{"formula": "Zr3GeO8", "sg": "I-42m", "case": "+1% uniaxial strain along [110]", "xc": "PBE", "mean transverse strain ε_trans [%]": -0.307}